Simulation summary

formula; symmetry; system; method; calculated direct band gap [eV]; expt.
Pb2HfTiO6; Pmm2; -; WC; 2.362; -
cubic BaO3Zr; -; starting from the Amm2 structure; BLYP; 3.435; smallest direct gap = 5.3 eV (cubic perovskite, Γ-Γ)
Al2GaInO6; Cm; ε_[100] = -2%, uniaxial; HSE06@PBE; 3.889; -
HfZrGeSiO8; I-4; -; PBE; 4.194; -